The reaction HI(g) → I(surface) + 1/2 H2(g) on I-covered Si(100) at 6.8 I atoms/nm², starting from the clean p(2×2) buckled-dimer surface (1.18 nm² supercell) was studied in HSE06//r2SCAN+rVV10 (remark: r2SCAN+rVV10 missed its lab check on metals), where its mean reaction energy (from zero up to this coverage) equals -1.59 eV.